Simulation summary

GGA-PBEsol run on rhombohedral Zr2ZnN (space group R-3m), substitutional Hf on the Zr site, 1/14 substitution finished: substitutional energy = 0.0 eV
r²SCAN run on K2PtCl6-type K2RuBr6, substitutional Se on the Br site, 1/24 substitution (remark: doubtful) finished: spin polarization near E_F = -69.84 %, net spin magnetization integrated over the cell = 5 μ_B
optB88-vdW run on trigonal ordered HfSe1.5Te0.5 (space group P3m1), substitutional P on the Te site (site 1 of 2), 1/8 substitution finished: density of states within about 0.4 eV of the Fermi energy = 0.162 states/eV per atom
rev-vdW-DF2 run on triclinic ordered Sn0.5Ge0.5 (space group P-1), substitutional Al on the Sn site (site 2 of 3), 1/12 substitution (remark: doubtful: it includes the strain energy of another functional's geometry) finished: substitutional energy = 0.1 eV
HSE12s run on monoclinic V2Te3 (space group C2/m), two-dimensional crystal, 1-layer-thick film finished: theoretical VBM–CBM gap = 0.0 eV
HSE12s run on monoclinic HfSn2S4Se2 (space group C2/m), two-dimensional crystal, 1-layer-thick film finished: E_vac − E_CBM = 5.4 eV
rVV10 run on monoclinic Te3Se4 (space group C2/m), neutral vacant Te site (site 2 of 2), 35-site supercell, μ_Te at the Te-rich limit finished: formation energy = -0.1 eV
optB88-vdW run on monoclinic ordered GeSb2S1.5Te2.5 (space group Cm), substitutional Br on the S site (site 1 of 3), 1/9 substitution (remark: doubtful: it includes the strain energy of another functional's geometry) finished: substitutional energy = 0.0 eV
MS2 run on cubic Ti3Te (space group Pm-3n) finished: density of states within about 0.4 eV of the Fermi energy = 1.307 states/eV per atom
HSE run on tetragonal VWGeSi3 (110) surface (space group P4mm), 11.3 Å thin film finished: electron work function = 4.2 eV
LDA run on chalcopyrite CuGaS2 (space group I-42d), substitutional Sb on the S site, 1/16 substitution (remark: doubtful: it includes the strain energy of another functional's geometry) finished: substitutional energy = 2.5 eV
r²SCAN run on trigonal Nb4V2C3 (10-10) surface (space group P31m), 9.1 Å thin film finished: electron work function = 3.4 eV